DFT results

At the HSE level, Na2YBiTe4 in P2/m shows a theoretical bandgap of 1.9 eV.